Relaxed structures from a DFT study of interstitial N at the Si core of the basal 30° Shockley partial in SiC (P63mc)

They can include metastable forms and reference structures, such as a clean host or a free molecule. Learned potentials proposed many of the starting structures, and made any amorphous part.

The defect in the dipole's cell (C448NSi448, net moment 1 μB), relaxed in r2SCAN:
897
Lattice="19.1785 -20.1684 -0.681 18.2296 20.1684 0.7312 0 0 12.3107" pbc="T T T"
C 20.701 -0.31 0.032
Si 11.867 0.264 0.049
Si 17.14 0.311 0.042
Si 20.814 -2.198 0.146
C 15.391 -0.331 0.094
C 17.278 -17.956 0.173
Si 20.836 -17.332 0.185
C 20.888 -15.442 0.242
C 20.895 -5.353 0.249
Si 19.103 -4.729 0.235
C 19.049 -2.834 0.167
C 24.452 -2.785 0.196
Si 15.489 -2.22 0.199
Si 26.243 -2.118 0.217
C 15.557 -15.433 0.275
Si 19.114 -14.809 0.252
C 19.141 -12.913 0.287
C 24.501 -12.926 0.311
Si 15.586 -12.289 0.323
Si 20.926 -12.289 0.288
C 15.592 -10.404 0.325
C 20.932 -10.398 0.302
Si 17.369 -9.772 0.302
Si 22.714 -9.762 0.323
C 17.361 -7.879 0.287
C 22.705 -7.861 0.32
Si 15.581 -7.262 0.301
Si 20.918 -7.244 0.287
C 15.561 -5.376 0.275
Si 13.781 -4.757 0.315
Si 24.48 -4.688 0.283
C 13.74 -2.864 0.279
Si 10.249 -2.319 0.338
C 13.807 -12.905 0.365
C 10.256 -10.393 0.432
C 26.287 -10.404 0.382
Si 12.036 -9.776 0.378
Si 28.07 -9.771 0.447
C 12.032 -7.894 0.359
Si 10.253 -7.286 0.42
Si 26.286 -7.211 0.391
C 10.249 -5.414 0.423
C 26.284 -5.298 0.36
C 28.066 -7.86 0.47
Si 8.479 -4.785 0.496
Si 29.899 -4.71 0.532
C 8.486 -2.907 0.534
C 31.677 -5.358 0.583
C 29.95 -2.817 0.586
Si 4.999 -2.221 0.646
Si 8.666 0.248 0.59
C 3.221 -2.844 0.659
Si 31.764 -2.194 0.669
C 5.075 -0.327 0.744
C 31.898 -0.299 0.81
Si 3.327 0.313 0.769
Si 35.445 0.321 0.808
Si 30.149 0.348 0.863
C 3.426 2.203 0.866
Si 7.05 2.787 0.934
Si 33.749 2.848 0.941
C 8.847 2.114 0.988
C 30.222 2.237 1.016
C 7.09 4.685 0.992
Si 5.303 5.338 0.96
Si 7.111 7.86 1.038
Si 10.697 5.296 1.121
Si 32.021 5.374 1.066
C 10.689 7.21 1.122
Si 28.485 2.905 1.172
C 28.486 4.785 1.183
C 26.71 7.289 1.241
Si 12.472 7.851 1.204
Si 28.487 7.902 1.182
C 12.465 9.751 1.212
Si 24.926 10.399 1.232
C 24.928 12.28 1.225
Si 12.474 12.918 1.24
C 25.003 2.265 1.335
C 12.496 4.683 1.259
C 23.182 4.754 1.335
Si 16.075 5.349 1.331
Si 26.714 5.407 1.256
C 16.051 7.245 1.284
C 21.383 7.265 1.315
Si 17.826 7.876 1.306
Si 23.154 7.895 1.292
C 17.818 9.765 1.292
C 23.149 9.776 1.27
Si 14.249 10.387 1.259
Si 19.596 10.399 1.293
C 14.255 12.288 1.276
C 19.605 12.292 1.298
Si 17.829 12.914 1.304
Si 23.159 12.909 1.27
C 17.856 14.803 1.331
C 23.175 14.792 1.299
Si 16.086 15.435 1.326
Si 21.411 15.431 1.332
C 14.337 2.189 1.427
C 19.701 2.216 1.441
Si 12.522 2.785 1.356
Si 17.914 2.837 1.436
Si 23.226 2.867 1.388
C 17.862 4.726 1.364
Si 21.403 5.373 1.352
C 16.142 17.33 1.379
Si 17.93 17.963 1.402
C 23.379 -0.286 1.539
Si 25.134 0.379 1.462
C 18.02 19.858 1.475
C 18.055 -0.322 1.586
Si 14.448 0.298 1.606
Si 19.802 0.321 1.55
C 19.934 -17.959 1.709
Si 18.17 -17.329 1.726
C 16.391 -2.847 1.737
C 21.737 -2.817 1.703
Si 18.147 -2.21 1.694
Si 23.513 -2.172 1.7
C 12.66 -0.352 1.697
C 18.217 -15.44 1.785
Si 16.448 -14.806 1.817
Si 21.793 -14.815 1.791
C 21.819 -12.915 1.825
Si 18.252 -12.29 1.831
Si 23.606 -12.293 1.848
C 18.26 -10.402 1.839
Si 20.039 -9.767 1.838
C 14.694 -7.882 1.849
C 20.03 -7.871 1.827
Si 18.247 -7.253 1.819
C 18.224 -5.365 1.785
C 23.584 -5.331 1.822
Si 16.44 -4.74 1.796
Si 21.785 -4.714 1.78
C 27.21 -2.724 1.832
Si 12.826 -2.235 1.81
C 16.472 -12.913 1.852
Si 12.923 -12.279 1.916
C 12.927 -10.4 1.908
C 23.61 -10.396 1.868
Si 14.702 -9.773 1.867
Si 25.394 -9.759 1.912
C 25.389 -7.846 1.919
Si 12.913 -7.267 1.885
Si 23.599 -7.228 1.862
C 12.893 -5.381 1.869
Si 11.113 -4.759 1.945
Si 27.193 -4.657 1.908
Si 9.364 -9.776 1.979
C 9.362 -7.9 1.965
Si 7.589 -7.276 2.024
Si 28.965 -7.232 2.025
C 7.598 -5.401 2.045
C 28.975 -5.332 2.037
C 11.066 -2.833 1.952
Si 5.839 -4.75 2.103
Si 32.59 -4.732 2.142
Si 7.665 -2.259 2.116
Si 29.054 -2.163 2.111
C 5.877 -2.856 2.16
C 32.652 -2.838 2.197
Si 2.35 -2.209 2.208
Si 34.448 -2.204 2.243
C 7.827 -0.368 2.194
C 2.424 -0.314 2.286
C 29.249 -0.284 2.34
C 34.566 -0.31 2.33
Si 0.672 0.318 2.304
Si 6.026 0.287 2.273
Si 32.825 0.329 2.341
C 6.126 2.175 2.44
Si 4.345 2.82 2.423
C 32.863 2.22 2.474
Si 31.11 2.864 2.55
C 4.395 4.713 2.482
Si 9.78 2.727 2.619
C 9.79 4.645 2.624
C 31.131 4.75 2.612
Si 8 5.309 2.556
C 8.007 7.221 2.582
C 27.606 2.307 2.732
Si 29.37 5.406 2.701
C 29.376 7.287 2.709
Si 9.792 7.848 2.65
C 9.787 9.753 2.676
Si 11.57 10.389 2.741
Si 25.852 2.909 2.849
C 25.828 4.784 2.817
Si 13.393 5.328 2.8
C 13.374 7.229 2.759
C 24.043 7.281 2.83
Si 15.153 7.864 2.81
Si 20.491 7.886 2.85
Si 25.818 7.901 2.785
C 15.144 9.757 2.804
C 20.485 9.771 2.831
C 25.815 9.775 2.763
Si 16.926 10.393 2.828
Si 22.261 10.404 2.812
C 11.571 12.295 2.765
C 16.934 12.289 2.838
C 22.268 12.291 2.811
Si 15.156 12.911 2.824
Si 20.496 12.915 2.837
C 11.605 2.135 2.898
C 22.355 2.232 2.946
C 15.189 4.713 2.87
C 20.524 4.737 2.902
Si 18.742 5.361 2.895
Si 24.054 5.396 2.859
C 18.719 7.255 2.853
C 15.185 14.802 2.85
C 20.518 14.802 2.866
Si 18.751 15.435 2.88
C 18.798 17.33 2.935
C 26.004 -0.253 3.03
Si 27.707 0.47 3.031
C 17.033 2.206 2.983
Si 15.236 2.823 2.955
Si 20.573 2.848 2.964
C 15.4 -0.335 3.137
C 20.705 -0.31 3.103
Si 17.145 0.31 3.097
Si 22.456 0.337 3.057
C 19.051 -2.833 3.245
Si 20.817 -2.198 3.222
C 17.275 -17.958 3.256
Si 20.838 -17.333 3.262
C 20.889 -15.442 3.319
Si 19.115 -14.809 3.33
C 15.562 -5.377 3.349
C 20.896 -5.352 3.325
Si 19.104 -4.728 3.312
C 13.741 -2.868 3.335
C 24.445 -2.791 3.276
Si 15.489 -2.223 3.263
Si 26.233 -2.125 3.306
Si 11.79 0.254 3.298
C 15.555 -15.435 3.356
C 13.807 -12.904 3.443
C 19.142 -12.913 3.364
C 24.499 -12.923 3.388
Si 15.586 -12.288 3.399
Si 20.926 -12.289 3.365
C 15.592 -10.404 3.4
C 20.932 -10.398 3.379
Si 17.369 -9.772 3.379
Si 22.714 -9.762 3.4
C 12.033 -7.894 3.436
C 17.361 -7.88 3.362
C 22.706 -7.86 3.396
Si 15.582 -7.262 3.378
Si 20.918 -7.243 3.364
C 26.284 -5.298 3.44
Si 13.782 -4.759 3.386
Si 24.478 -4.691 3.362
C 10.256 -10.391 3.509
C 26.287 -10.404 3.46
Si 12.036 -9.776 3.454
Si 28.071 -9.77 3.525
C 28.067 -7.858 3.549
Si 10.253 -7.287 3.488
Si 26.286 -7.211 3.469
C 10.248 -5.417 3.493
Si 8.476 -4.791 3.585
Si 29.902 -4.721 3.599
C 8.474 -2.917 3.645
C 29.96 -2.838 3.641
Si 10.228 -2.317 3.598
C 31.681 -5.362 3.66
C 3.222 -2.844 3.731
Si 5.001 -2.221 3.715
Si 31.775 -2.205 3.735
C 5.085 -0.327 3.787
C 31.968 -0.313 3.848
Si 3.332 0.312 3.827
Si 8.594 0.262 3.84
Si 30.269 0.341 3.876
Si 35.431 0.319 3.899
C 3.429 2.202 3.941
Si 7.036 2.803 4.019
Si 33.746 2.844 4.024
Si 5.3 5.343 4.038
C 8.812 2.138 4.084
C 30.222 2.23 4.094
C 7.082 4.695 4.072
Si 32.02 5.374 4.145
Si 7.111 7.86 4.115
C 10.218 -0.507 4.161
Si 10.699 5.296 4.195
C 10.69 7.21 4.198
Si 28.476 2.922 4.25
C 12.502 4.687 4.33
C 28.487 4.797 4.257
Si 26.709 5.415 4.334
C 26.709 7.295 4.319
Si 12.472 7.851 4.282
Si 28.487 7.904 4.257
C 12.465 9.751 4.291
C 23.148 9.78 4.345
Si 14.25 10.386 4.336
Si 24.926 10.401 4.308
C 24.929 12.282 4.301
Si 12.476 12.915 4.318
Si 23.159 12.91 4.345
C 24.984 2.269 4.421
Si 12.535 2.795 4.427
C 17.861 4.725 4.442
C 23.174 4.759 4.413
Si 16.073 5.348 4.409
Si 21.397 5.377 4.428
C 16.05 7.244 4.362
C 21.38 7.268 4.392
Si 17.826 7.876 4.384
Si 23.149 7.902 4.367
C 17.817 9.765 4.37
Si 19.596 10.4 4.371
C 14.257 12.286 4.354
C 19.604 12.293 4.376
Si 17.829 12.914 4.382
C 17.855 14.804 4.41
C 23.175 14.793 4.372
Si 16.084 15.436 4.406
Si 21.411 15.432 4.408
C 14.355 2.191 4.499
C 19.698 2.216 4.517
Si 17.911 2.835 4.513
Si 23.21 2.872 4.466
C 16.136 17.332 4.463
Si 17.926 17.963 4.484
C 23.341 -0.293 4.62
Si 19.792 0.32 4.624
Si 25.071 0.375 4.555
C 18.01 19.858 4.564
C 18.037 -0.32 4.661
N 28.105 0.134 4.663
Si 14.534 0.297 4.667
C 19.937 -17.96 4.788
Si 18.171 -17.329 4.804
C 16.381 -2.843 4.815
C 21.73 -2.821 4.781
Si 18.14 -2.209 4.77
Si 23.502 -2.179 4.778
C 12.846 -0.368 4.754
C 18.218 -15.439 4.863
Si 16.448 -14.805 4.895
Si 21.79 -14.811 4.869
C 16.472 -12.912 4.93
C 21.818 -12.913 4.903
Si 18.252 -12.289 4.909
Si 23.606 -12.293 4.926
C 18.259 -10.401 4.916
C 23.61 -10.396 4.946
Si 14.707 -9.777 4.945
Si 20.038 -9.768 4.915
C 14.705 -7.894 4.926
C 20.029 -7.871 4.903
Si 18.245 -7.253 4.896
Si 23.598 -7.229 4.939
C 12.927 -5.419 4.947
C 18.221 -5.364 4.861
C 23.582 -5.334 4.9
Si 16.435 -4.738 4.874
Si 21.782 -4.717 4.858
C 27.207 -2.722 4.922
Si 12.872 -2.262 4.884
Si 12.924 -12.275 4.993
C 12.928 -10.397 4.986
Si 25.394 -9.76 4.99
C 9.365 -7.89 5.042
C 25.388 -7.848 4.997
Si 12.93 -7.287 4.963
Si 11.153 -4.838 5.019
Si 27.187 -4.657 4.991
C 11.166 -3.009 5.021
Si 9.365 -9.77 5.056
Si 7.588 -7.277 5.103
Si 28.966 -7.228 5.105
C 7.59 -5.405 5.125
C 28.977 -5.322 5.119
Si 5.829 -4.756 5.182
Si 32.583 -4.728 5.224
C 5.844 -2.87 5.239
Si 7.602 -2.251 5.197
Si 29.08 -2.229 5.181
C 32.635 -2.829 5.286
Si 2.357 -2.209 5.286
Si 34.435 -2.203 5.328
C 7.615 -0.358 5.294
C 29.361 -0.376 5.301
C 2.442 -0.313 5.362
C 34.527 -0.308 5.426
Si 0.681 0.318 5.382
Si 5.93 0.303 5.364
Si 32.77 0.327 5.449
C 6.101 2.189 5.521
Si 4.334 2.832 5.503
C 32.85 2.218 5.558
Si 31.098 2.863 5.633
C 4.389 4.721 5.56
Si 8.002 5.31 5.633
Si 9.799 2.74 5.686
C 9.796 4.652 5.701
C 31.127 4.752 5.69
C 8.008 7.221 5.66
Si 9.793 7.847 5.728
C 27.544 2.487 5.841
Si 29.37 5.418 5.778
C 13.373 7.227 5.838
C 29.376 7.296 5.785
C 9.787 9.753 5.754
C 25.815 9.782 5.84
Si 11.569 10.39 5.819
C 11.57 12.297 5.843
C 10.243 -0.516 5.9
Si 25.789 2.976 5.937
C 25.797 4.832 5.897
Si 13.392 5.325 5.881
Si 24.032 5.42 5.937
C 18.718 7.256 5.931
C 24.032 7.298 5.907
Si 15.153 7.864 5.889
Si 20.49 7.887 5.928
Si 25.814 7.908 5.862
C 15.144 9.756 5.883
C 20.485 9.773 5.909
Si 16.925 10.393 5.906
Si 22.261 10.405 5.89
C 16.933 12.29 5.916
C 22.269 12.294 5.889
Si 15.154 12.913 5.902
Si 20.496 12.916 5.915
C 15.18 14.805 5.929
C 20.52 14.803 5.943
C 11.636 2.154 5.957
C 22.345 2.233 6.027
Si 15.233 2.822 6.035
Si 20.567 2.85 6.043
C 15.187 4.712 5.951
C 20.521 4.739 5.98
Si 18.741 5.362 5.973
Si 18.752 15.436 5.958
C 18.802 17.33 6.013
Si 22.429 0.338 6.141
Si 27.441 0.687 6.101
C 17.032 2.206 6.065
C 15.393 -0.331 6.247
C 20.688 -0.312 6.179
C 25.882 -0.248 6.178
Si 11.867 0.264 6.204
Si 17.142 0.311 6.194
C 17.273 -17.956 6.332
Si 20.837 -17.332 6.341
C 19.045 -2.835 6.32
Si 20.809 -2.2 6.298
C 15.554 -15.434 6.432
C 20.889 -15.441 6.397
Si 19.115 -14.808 6.408
C 19.142 -12.913 6.442
Si 20.926 -12.289 6.443
C 17.362 -7.879 6.441
Si 20.917 -7.245 6.441
C 15.561 -5.376 6.43
C 20.894 -5.354 6.402
Si 19.102 -4.73 6.389
Si 24.473 -4.692 6.44
C 13.74 -2.863 6.434
C 24.435 -2.791 6.355
Si 15.489 -2.22 6.353
Si 26.22 -2.118 6.388
C 13.807 -12.902 6.52
C 24.501 -12.926 6.466
Si 15.586 -12.287 6.478
C 15.593 -10.403 6.48
C 20.932 -10.398 6.457
C 26.287 -10.404 6.538
Si 12.037 -9.773 6.533
Si 17.369 -9.772 6.457
Si 22.714 -9.763 6.478
C 12.033 -7.892 6.514
C 22.705 -7.862 6.474
Si 15.582 -7.261 6.456
Si 26.284 -7.214 6.547
C 26.278 -5.303 6.518
Si 13.781 -4.756 6.469
Si 10.249 -2.319 6.493
C 10.257 -10.387 6.586
Si 28.07 -9.77 6.602
C 28.066 -7.858 6.627
Si 10.253 -7.286 6.575
C 10.249 -5.414 6.578
C 31.675 -5.357 6.741
Si 8.479 -4.785 6.651
Si 29.897 -4.712 6.696
C 8.486 -2.907 6.69
Si 8.667 0.247 6.746
C 3.221 -2.845 6.814
C 29.941 -2.82 6.759
Si 4.999 -2.221 6.801
Si 31.741 -2.188 6.827
C 5.075 -0.327 6.899
Si 3.328 0.313 6.925
C 31.81 -0.288 6.955
Si 35.427 0.321 6.973
Si 30.02 0.377 7.011
C 3.427 2.203 7.022
C 8.847 2.114 7.143
Si 7.05 2.788 7.09
Si 33.742 2.846 7.1
C 7.09 4.685 7.148
Si 5.303 5.339 7.115
C 30.177 2.263 7.166
Si 32.019 5.376 7.222
Si 7.111 7.86 7.193
Si 28.46 2.989 7.338
C 28.485 4.845 7.345
Si 10.697 5.296 7.276
C 10.689 7.21 7.277
Si 28.487 7.91 7.335
C 12.496 4.683 7.415
Si 26.703 5.436 7.413
C 16.051 7.245 7.44
C 26.705 7.309 7.398
Si 12.472 7.851 7.36
Si 23.147 7.905 7.448
C 12.465 9.752 7.368
C 17.818 9.765 7.448
C 23.147 9.782 7.426
Si 14.249 10.388 7.414
Si 19.596 10.4 7.449
Si 24.925 10.402 7.387
C 14.255 12.288 7.431
C 24.929 12.282 7.38
Si 12.474 12.918 7.396
Si 23.159 12.91 7.426
C 24.962 2.272 7.507
Si 12.523 2.785 7.511
C 17.861 4.726 7.52
C 23.168 4.764 7.492
Si 16.074 5.349 7.487
Si 21.393 5.379 7.509
C 21.378 7.27 7.471
Si 17.826 7.876 7.462
C 19.604 12.293 7.454
Si 17.829 12.915 7.46
C 17.855 14.804 7.487
C 23.175 14.792 7.454
Si 16.083 15.437 7.483
Si 21.411 15.431 7.488
C 16.136 17.332 7.539
C 14.339 2.189 7.582
C 19.699 2.217 7.598
Si 17.912 2.837 7.592
Si 23.197 2.877 7.551
Si 17.925 17.963 7.56
C 18.007 19.859 7.637
C 18.052 -0.323 7.74
C 23.29 -0.295 7.713
Si 19.796 0.321 7.706
Si 25.002 0.37 7.663
Si 18.145 -2.211 7.849
Si 14.45 0.298 7.761
C 19.933 -17.958 7.864
Si 18.169 -17.328 7.88
C 18.217 -15.438 7.94
Si 21.794 -14.814 7.946
C 18.224 -5.365 7.94
Si 21.777 -4.719 7.936
C 16.39 -2.847 7.892
C 21.719 -2.825 7.859
Si 23.486 -2.179 7.857
C 12.661 -0.352 7.852
Si 16.448 -14.805 7.972
C 16.472 -12.912 8.007
C 21.819 -12.915 7.98
Si 18.252 -12.289 7.986
Si 23.606 -12.293 8.003
C 18.26 -10.401 7.994
C 23.609 -10.396 8.023
Si 14.703 -9.77 8.023
Si 20.039 -9.768 7.993
C 14.695 -7.88 8.004
C 20.03 -7.872 7.982
Si 12.913 -7.266 8.041
Si 18.247 -7.253 7.974
Si 23.596 -7.231 8.017
C 12.894 -5.38 8.025
C 23.578 -5.336 7.978
Si 16.439 -4.74 7.952
C 27.191 -2.729 7.988
Si 12.827 -2.235 7.965
Si 12.926 -12.27 8.071
C 12.929 -10.394 8.063
Si 9.364 -9.774 8.135
Si 25.393 -9.76 8.068
C 9.362 -7.898 8.12
C 25.387 -7.849 8.075
Si 11.113 -4.759 8.101
Si 27.185 -4.659 8.063
C 11.066 -2.833 8.107
Si 7.589 -7.276 8.18
Si 28.964 -7.229 8.184
C 7.598 -5.401 8.201
C 28.971 -5.327 8.2
Si 5.839 -4.75 8.259
Si 32.584 -4.724 8.299
C 5.877 -2.856 8.315
Si 7.666 -2.259 8.271
Si 29.025 -2.154 8.287
C 7.828 -0.368 8.349
C 32.638 -2.826 8.357
Si 2.35 -2.208 8.363
Si 34.434 -2.201 8.401
C 2.422 -0.313 8.44
Si 6.027 0.287 8.428
C 34.517 -0.304 8.488
Si 0.67 0.319 8.458
Si 32.753 0.33 8.506
C 29.174 -0.274 8.583
C 6.126 2.175 8.595
C 32.841 2.221 8.628
Si 4.345 2.821 8.578
C 4.395 4.714 8.637
Si 31.089 2.866 8.703
Si 8 5.309 8.712
C 8.007 7.221 8.737
Si 9.78 2.727 8.774
C 9.79 4.645 8.779
C 31.125 4.756 8.767
Si 9.792 7.848 8.806
C 9.787 9.754 8.832
C 27.582 2.389 8.875
Si 29.375 5.439 8.857
C 13.374 7.23 8.915
C 29.379 7.31 8.867
Si 25.814 7.91 8.942
C 25.814 9.782 8.92
Si 11.569 10.39 8.897
C 11.569 12.297 8.921
Si 25.825 2.937 9.003
C 15.189 4.713 9.026
C 25.816 4.806 8.971
Si 13.393 5.328 8.956
Si 24.044 5.407 9.013
C 18.718 7.256 9.009
C 24.038 7.29 8.984
Si 15.153 7.865 8.966
Si 20.49 7.887 9.007
C 15.144 9.758 8.96
C 20.485 9.772 8.988
Si 16.925 10.394 8.983
Si 22.261 10.405 8.969
C 16.933 12.29 8.994
C 22.268 12.292 8.968
Si 15.154 12.914 8.98
Si 20.496 12.916 8.993
C 15.18 14.806 9.007
C 20.518 14.802 9.021
Si 18.751 15.436 9.035
C 11.606 2.135 9.053
C 17.034 2.206 9.14
C 22.343 2.233 9.112
Si 15.236 2.823 9.111
Si 20.566 2.85 9.126
C 20.521 4.738 9.061
Si 18.74 5.362 9.053
C 18.798 17.33 9.089
C 25.926 -0.28 9.158
Si 22.421 0.337 9.233
Si 27.585 0.554 9.188
C 15.4 -0.335 9.293
C 20.682 -0.313 9.271
Si 17.145 0.31 9.254
C 17.27 -17.956 9.406
Si 20.839 -17.332 9.416
C 19.045 -2.835 9.403
C 24.425 -2.8 9.43
Si 15.489 -2.223 9.419
Si 20.808 -2.201 9.381
Si 26.201 -2.135 9.445
C 15.553 -15.434 9.509
C 20.89 -15.441 9.474
Si 19.115 -14.808 9.484
C 19.142 -12.912 9.519
C 24.499 -12.923 9.544
Si 20.926 -12.289 9.521
C 20.932 -10.397 9.535
Si 17.369 -9.772 9.534
C 17.362 -7.879 9.518
Si 15.582 -7.261 9.534
Si 20.917 -7.245 9.52
C 15.562 -5.376 9.505
C 20.894 -5.354 9.482
Si 13.782 -4.759 9.542
Si 19.102 -4.73 9.469
Si 24.47 -4.697 9.517
C 13.741 -2.868 9.491
Si 11.791 0.254 9.453
C 13.807 -12.902 9.598
Si 15.586 -12.287 9.554
C 15.593 -10.403 9.555
C 26.287 -10.404 9.616
Si 12.037 -9.774 9.61
Si 22.714 -9.763 9.556
C 12.033 -7.892 9.591
C 22.705 -7.861 9.553
Si 10.253 -7.287 9.644
Si 26.284 -7.213 9.625
C 10.248 -5.416 9.649
C 26.279 -5.3 9.594
C 10.256 -10.388 9.667
Si 28.07 -9.771 9.681
C 28.065 -7.859 9.705
Si 8.476 -4.791 9.74
C 31.675 -5.353 9.816
Si 29.896 -4.704 9.765
C 8.474 -2.917 9.801
C 29.943 -2.808 9.818
Si 10.229 -2.317 9.754
C 3.223 -2.844 9.885
Si 5.001 -2.221 9.87
Si 31.757 -2.194 9.9
C 5.085 -0.326 9.942
C 31.889 -0.299 10.039
Si 3.333 0.312 9.98
Si 8.594 0.262 9.995
Si 35.421 0.322 10.045
Si 30.153 0.341 10.112
C 3.43 2.203 10.095
C 8.812 2.138 10.239
C 30.203 2.242 10.246
Si 7.036 2.803 10.174
Si 33.739 2.845 10.174
C 7.082 4.695 10.227
Si 5.3 5.343 10.194
C 10.218 -0.507 10.316
Si 32.019 5.376 10.299
Si 7.111 7.86 10.271
Si 28.481 2.972 10.389
C 28.491 4.83 10.408
Si 10.699 5.296 10.351
C 10.69 7.21 10.353
Si 12.472 7.851 10.437
Si 28.488 7.908 10.416
C 12.465 9.751 10.446
C 12.501 4.687 10.486
Si 26.71 5.424 10.487
C 16.05 7.244 10.518
C 21.382 7.266 10.548
C 26.708 7.3 10.474
Si 17.826 7.876 10.54
Si 23.152 7.899 10.526
C 17.817 9.765 10.526
C 23.149 9.778 10.504
Si 14.249 10.388 10.492
Si 19.596 10.4 10.527
Si 24.926 10.401 10.466
C 14.254 12.289 10.509
C 19.604 12.293 10.532
C 24.929 12.283 10.458
Si 12.473 12.92 10.473
Si 17.828 12.915 10.538
Si 23.159 12.91 10.502
C 23.175 14.793 10.527
C 24.993 2.255 10.574
Si 12.535 2.795 10.583
Si 23.218 2.867 10.626
C 17.86 4.725 10.599
C 23.179 4.755 10.569
Si 16.073 5.348 10.565
Si 21.401 5.375 10.586
C 17.855 14.804 10.565
Si 16.083 15.438 10.56
Si 21.412 15.432 10.563
C 16.136 17.334 10.614
Si 17.925 17.964 10.636
Si 25.072 0.356 10.708
C 14.355 2.19 10.655
C 19.696 2.216 10.679
Si 17.909 2.835 10.671
C 18.004 19.859 10.713
C 18.034 -0.321 10.823
C 23.339 -0.295 10.786
Si 14.534 0.297 10.823
Si 19.787 0.32 10.79
C 19.937 -17.959 10.94
C 21.728 -2.822 10.938
Si 18.139 -2.21 10.928
Si 23.499 -2.181 10.937
C 12.846 -0.368 10.909
Si 18.171 -17.328 10.955
C 18.218 -15.439 11.016
Si 16.449 -14.804 11.048
Si 21.79 -14.811 11.025
C 18.221 -5.364 11.019
Si 16.434 -4.738 11.03
Si 21.781 -4.718 11.015
C 16.38 -2.843 10.972
Si 12.872 -2.262 11.039
C 16.472 -12.911 11.084
C 21.817 -12.913 11.058
Si 12.924 -12.276 11.15
Si 18.252 -12.289 11.064
Si 23.606 -12.293 11.081
C 12.928 -10.398 11.141
C 18.259 -10.401 11.072
C 23.61 -10.396 11.102
Si 14.707 -9.778 11.1
Si 20.038 -9.768 11.071
Si 25.393 -9.76 11.146
C 14.705 -7.894 11.082
C 20.029 -7.871 11.06
Si 12.93 -7.287 11.119
Si 18.245 -7.253 11.052
Si 23.597 -7.23 11.096
C 12.927 -5.42 11.102
C 23.581 -5.334 11.058
Si 27.192 -4.655 11.138
C 27.208 -2.72 11.056
Si 9.365 -9.771 11.214
C 9.364 -7.891 11.199
C 25.387 -7.848 11.153
Si 11.153 -4.838 11.175
C 11.166 -3.009 11.177
Si 7.588 -7.278 11.259
Si 28.965 -7.228 11.26
C 7.59 -5.405 11.281
C 28.976 -5.323 11.273
Si 5.829 -4.756 11.337
Si 32.585 -4.726 11.377
C 5.844 -2.869 11.395
C 32.641 -2.83 11.435
Si 7.602 -2.251 11.353
Si 2.358 -2.208 11.439
Si 29.06 -2.163 11.357
C 7.615 -0.358 11.449
Si 34.439 -2.203 11.479
C 2.444 -0.313 11.514
Si 0.682 0.318 11.531
Si 5.929 0.303 11.519
C 29.291 -0.297 11.648
C 34.536 -0.307 11.572
Si 32.783 0.329 11.597
Si 27.645 0.545 11.572
C 6.101 2.189 11.676
C 32.853 2.22 11.708
Si 4.334 2.832 11.658
C 4.388 4.721 11.716
Si 9.799 2.74 11.841
Si 31.1 2.863 11.784
C 31.128 4.751 11.844
Si 8.002 5.31 11.789
C 8.008 7.221 11.815
C 9.796 4.652 11.856
Si 29.371 5.412 11.939
C 29.376 7.291 11.946
Si 9.793 7.847 11.883
C 9.787 9.753 11.909
C 27.625 2.361 11.953
C 25.829 4.79 12.045
Si 13.391 5.325 12.037
C 13.373 7.227 11.993
Si 15.152 7.864 12.044
Si 25.818 7.904 12.019
C 15.143 9.757 12.037
C 25.816 9.779 11.998
Si 11.569 10.39 11.974
Si 22.262 10.404 12.046
C 11.57 12.297 11.998
C 22.269 12.292 12.045
C 10.243 -0.516 12.055
C 11.636 2.154 12.113
Si 25.856 2.917 12.078
C 15.187 4.712 12.107
C 20.526 4.736 12.136
Si 18.743 5.361 12.129
Si 24.055 5.397 12.09
C 18.72 7.255 12.086
C 24.043 7.282 12.062
Si 20.493 7.885 12.084
C 20.486 9.771 12.065
Si 16.925 10.393 12.061
C 16.933 12.29 12.071
Si 15.154 12.913 12.057
Si 20.497 12.916 12.071
C 15.182 14.805 12.084
C 20.52 14.802 12.098
Si 18.753 15.436 12.112
C 17.03 2.206 12.222
C 22.355 2.231 12.184
Si 15.232 2.822 12.192
Si 20.574 2.848 12.2
C 18.803 17.331 12.165
C 26.069 -0.245 12.255
Si 22.45 0.336 12.305
